With r2SCAN+rVV10, we obtain for Sn₃Te₄(011̄2) [R3̄m] (outermost layer a half-occupied layer of Te, subsurface Sn, a half-occupied layer of Te and Sn) an isotropic surface stress f (tensile positive) of 0.3 N/m.